Simulation summary

| Compound | Symmetry | System | Theory | Result | experiment |
|---|---|---|---|---|---|
| GdCuMnGe2 | #119 | - | HSE06 | softest optical mode frequency at q = 0 (negative if unstable) 87.62 cm^-1 | - |
| NbPtAl2 | P4/mmm | +1.5% uniaxial strain along [001] | r2SCAN | softest optical mode frequency at q = 0 (negative if unstable) 94.55 cm^-1 | - |
| Ru2O3 | #71 | - | GFN1-xTB (tight binding) | softest optical mode frequency at q = 0 (negative if unstable) -207.2 cm^-1 | - |
| PdGeS4 | #10 | with the lattice vectors of PdGeSe4 | r2SCAN+rVV10 | softest optical mode frequency at q = 0 (negative if unstable) 119.3 cm^-1 | - |
| hexagonal diamond Si | P63/mmc | -0.5% uniaxial strain along [0001] | GFN1-xTB (tight binding) | softest optical mode frequency at q = 0 (negative if unstable) 88.60 cm^-1 | - |
| HfRuI6 | #162 | - | LDA | softest optical mode frequency at q = 0 (negative if unstable) -52.73 cm^-1 | - |
| HfSnO4 | I-4m2 | - | r2SCAN | softest optical mode frequency at q = 0 (negative if unstable) 132.7 cm^-1; isotropic average of the lattice thermal conductivity tensor at 300 K 21.80 W/m-K; phonon thermal conductivity κ_ph in the plane normal to c at 300 K 26.35 W/m-K; κ_L along the c axis at 300 K 12.70 W/m-K; direction-averaged lattice contribution to the thermal conductivity at 300 K with every element isotopically pure 22.09 W/m-K | - |
| LuCuO2 | P63/mmc | - | optB88-vdW | softest optical mode frequency at q = 0 (negative if unstable) 37.78 cm^-1 | - |
| CdLa3O | #221 | - | AM05 | softest optical mode frequency at q = 0 (negative if unstable) 71.49 cm^-1 | - |
| ordered In0.8Al0.2N | #160 | [1-100] axis strained uniaxially by -1.5% | PBEsol | softest optical mode frequency at q = 0 (negative if unstable) 52.30 cm^-1 | - |
| monoclinic ZnWO4 | - | [001] axis strained uniaxially by +2.4% | r2SCAN | softest optical mode frequency at q = 0 (negative if unstable) 84.14 cm^-1; mean high-frequency relative permittivity 4.930; static refractive index n(0) averaged over directions 2.220 | unstrained ZnWO4 (P2/c): refractive index = 2.2 |
| Fr4ZnSb2 | #166 | - | HSE06 | softest optical mode frequency at q = 0 (negative if unstable) 18.18 cm^-1 | - |
| defect chalcopyrite MnGa2S4 | - | (001) biaxial strain, ε = +3% | r2SCAN | softest optical mode frequency at q = 0 (negative if unstable) 107.3 cm^-1 | - |
| scheelite-type LuVO4 | I41/a | - | r2SCAN | softest optical mode frequency at q = 0 (negative if unstable) 113.8 cm^-1; isotropic average of the lattice thermal conductivity tensor at 300 K 6.189 W/m-K; phonon thermal conductivity κ_ph in the plane normal to c at 300 K 6.625 W/m-K; κ_L along the c axis at 300 K 5.318 W/m-K; direction-averaged lattice contribution to the thermal conductivity at 300 K with every element isotopically pure 6.192 W/m-K | LuVO4 (I41/amd): thermal conductivity = 8 W/(m K) (single crystal, along c, undoped, approximate literature average); LuVO4 (zircon type, I41/amd): thermal conductivity = 9.77 W/(m K) (along c), thermal conductivity = 7.96 W/(m K) (along a) |
| ZrMoN | #129 | external pressure of 8 GPa | PBEsol | softest optical mode frequency at q = 0 (negative if unstable) 138.8 cm^-1 | - |
| TlSnBr3 | #148 | with the lattice vectors of TlSnCl3 | rVV10 | softest optical mode frequency at q = 0 (negative if unstable) 31.69 cm^-1 | - |
| MnIn | #191 | - | HSE12 | softest optical mode frequency at q = 0 (negative if unstable) 52.36 cm^-1 | - |
| L21 MnCo2Sn | - | biaxially strained by +3% in the (001) plane, cell otherwise fixed | PET-OMat-S (machine-learned potential) | softest optical mode frequency at q = 0 (negative if unstable) 174.7 cm^-1 | - |
| ZrSn2S2Se4 | #156 | [0001] axis strained uniaxially by -1.2% | HSE06+D3(BJ) | softest optical mode frequency at q = 0 (negative if unstable) 27.48 cm^-1 | - |
| Sc2O2Se | #164 | - | PBEsol | softest optical mode frequency at q = 0 (negative if unstable) 149.8 cm^-1; mean high-frequency relative permittivity 7.319; isotropic average of the lattice thermal conductivity tensor at 300 K 12.52 W/m-K; phonon thermal conductivity κ_ph in the plane normal to c at 300 K 13.38 W/m-K; κ_L along the c axis at 300 K 10.79 W/m-K; direction-averaged lattice contribution to the thermal conductivity at 300 K with every element isotopically pure 12.95 W/m-K | - |
| TiAgF6 | #2 | biaxially strained by +1.5% in the (001) plane, cell otherwise fixed | HISS | softest optical mode frequency at q = 0 (negative if unstable) 26.23 cm^-1 | - |
| W2Re | Cmmm | - | PBEsol | softest optical mode frequency at q = 0 (negative if unstable) 92.14 cm^-1 | - |
| In4S2Te3Se | #1 | biaxially strained by +2% in the (010) plane, cell otherwise fixed | r2SCAN | softest optical mode frequency at q = 0 (negative if unstable) 34.79 cm^-1 | - |
| Sn3GeS2Se6 | #156 | +2.4% strain along [1-100], no Poisson relaxation | SevenNet-0+D3(BJ) (machine-learned potential) | softest optical mode frequency at q = 0 (negative if unstable) 11.58 cm^-1 | - |